According to rev-vdW-DF2, an ordered monolayer of C6H6O (R-OH → RO* + ½ H2, R = phenyl) on clean Au(111) (3.43 molecules per nm², 1 per cell) (remark: without the herringbone reconstruction) has a ⟨N_bonds⟩ (molecule–surface) of 1 per molecule and an O–Au adsorption bond length (O of the molecule, Au of the surface) of 2.32 Å.

According to HISS, F on O's site next to interstitial H in alpha-Al2O3 in R-3c (net spin 0 μB at charge +2 and 1 μB at charge +1, in a metastable form at charge +2) (remark: one charge is never the lowest (negative U); the pair isn't bound at some charges) has a generalized coordinate change ΔQ, charge states +2/+1 of 2.31 amu^½ Å and a peak atomic displacement for the +2/+1 charge-state pair of 0.99 Å.

At the ωB97M-V/SMD//B3LYP-D4 level, the aqueous cleavage of the Si-Si bond of SiH2(NH2)-SiH3 (a cluster model of silicon-rich nitride) by water (3 further explicit waters, in pure water, an alternative to the lowest path found, associative path) (remark: this method missed its lab check) shows a Gibbs free energy barrier at 25 °C (largest rise from the reactants or any preceding minimum) of 72.0 kJ mol⁻¹.

At the rev-vdW-DF2 level, the band of the Hf-O stretch of OH bonded to two Hf (one mode per cell) at the reacting site after the step O-H* + HfCl4 → O-HfCl3* + HCl on a-HfO₂ with 6.7 surface OH sites per nm² (1.2 nm² cell) (remark: such values missed their lab check in r2SCAN+rVV10; one small patch, and a learned potential made the glass; the product may have lower forms; less sure, as it couples to atoms that were held) shows a harmonic vibrational wavenumber ν̃ of 527 cm^-1.

At the r2SCAN level, bulk InSb (F-43m) in which 6.25% of the antimony sites are occupied by selenium (impurity density 9.0×10²⁰ cm⁻³) (periodic array of neutral dopants, at the undoped r2SCAN+rVV10 lattice, no spin-orbit coupling) (remark: the same calculation in HSE06 missed its lab check; the Fermi level is uncertain; the doped cell's gap is inverted; the sampled k-points may miss some valleys) shows an E_F relative to the VB edge of 1.092 eV and an absorption-edge blueshift of 1.061 eV.

According to r2SCAN, Ge at the Σ3 symmetric tilt boundary with (111) boundary plane and [11̄0] tilt axis in fcc Rh (most stable site, one solute atom per 0.75 nm²) has a smallest Ge-Rh spacing around the Ge solute of 2.67 Å, a Bader partial charge of the Ge impurity atom of 0.48 e and a Ge solute Voronoi volume of 13.6 Å3.

At the transition-state theory on RPBE with r²SCAN+rVV10's prefactor level, a single Nb adatom at an A step (with a square microfacet) of Ir(111) (remark: the same calculation in r2SCAN+rVV10 missed its lab check on barriers) shows a rate constant k(25 °C) per path for descent of the step by hopping of 1.8e-05 s⁻¹, a rate constant k(100 °C) per path for descent of the step by hopping of 0.051 s⁻¹, a rate constant k(250 °C) per path for descent of the step by hopping of 440 s⁻¹ and a rate constant k(400 °C) per path for descent of the step by hopping of 68000 s⁻¹.

According to r2SCAN, Y,P co-doped antipolar orthorhombic Pbca HfO₂ with 9.38% Y and 9.38% P on the cation sites (stress-free, one quasi-random Hf26Y3P3O64 cell) (remark: not checked against measurements) has a min(a_pc, b_pc, c_pc) of 5.069 Å, a pseudocubic lattice parameter b_pc, with a_pc ≤ b_pc ≤ c_pc of 5.124 Å and a longest pseudocubic lattice parameter of 5.245 Å.

According to rev-vdW-DF2, H-precovered Ru(0001) (11.8 H per nm²) with adsorbed RuCl₄ (1.02 nm² cell) (remark: this method missed its lab check on clean surfaces) has a ΔE_ads (negative for stable adsorption) of -4.01 eV.

At the harmonic transition-state theory on r²SCAN+rVV10//rev-vdW-DF2 level, N₂H₄* → NH₂NH* + H* on Mo(110) precovered with 1.8 CH₂CHCHCH₂/nm² (1.12 nm² cell) (remark: the same calculation in rev-vdW-DF2 missed its lab check on clean surfaces' barriers; the layer has a lower arrangement that the search missed; any barrier to entering the layer is left out) shows a log10 of the reactive sticking coefficient at 300 °C, neglecting site blocking by the layer of 0.0.

At the harmonic transition-state theory on optB88-vdW//rev-vdW-DF2 level, the elementary reaction in which adsorbed [CH₃][N]1[Si]2[N]([CH₃])[C]12[CH₃] forms adsorbed cyclo[C(CH₃)N(CH₃)SiN(CH₃)] on Ni(111) (remark: the same calculation in rev-vdW-DF2 missed its lab check on barriers; an earlier saddle may be higher; further bonds break past the saddle) shows a log10 k_f(200 °C) in s⁻¹ of 0.8, a log10 k_f(300 °C) in s⁻¹ of 2.3, a log10 k_f(400 °C) in s⁻¹ of 3.3 and a log₁₀ of the backward rate constant k_b (s⁻¹) at 300 °C of 9.5.

According to r2SCAN, InAlP₂ (P-4m2) with 1.56% of the P sites occupied by C (3.4×10²⁰ cm⁻³) (ordered alloy, periodic array of neutral dopants, at the undoped r2SCAN lattice, no spin-orbit coupling) (remark: the same calculation in HSE06 missed its lab check) has a calculated doping-induced change in the separation of the host-like conduction and valence band edges of -0.008 eV.